First-principles data

According to rVV10, trigonal sulphur [P3_221] (remark: doubtful: it relaxed to a cell whose proportions differ from the given one's by over 8%) has a bulk modulus B_0 of 20 GPa. Measurements on S (orthorhombic, Fddd) find a bulk modulus of 7.7 GPa. According to hybrid DFT (HSE06), the point defect Ga_Si (site 4 of 4) in monoclinic Pd3CoSi4 [Pm] (1 in 16) (remark: doubtful: it includes the strain energy of another functional's geometry) has a substitutional energy of -0.05 eV.